DFT results

RhCu5 (space group P-3m1) by PBEsol → mean atomic volume 12.0 Å^3/atom
cadmium hafnate (space group R-3) by r²SCAN → electron effective mass m* 0.43 m_0
ZnAl4As4Te (space group R3m) by r²SCAN → C13 35.14 GPa, C33 140.0 GPa, C44 34.68 GPa, Poisson's ratio (Hill) 0.260, polycrystalline P-wave velocity 5.438 km s⁻¹, polycrystalline transverse sound velocity 3.097 km s⁻¹
Ti2CrN3 (space group I4/mmm), -1.5% biaxial strain in the (001) plane by PBEsol → mean atomic volume 8.8 Å^3/atom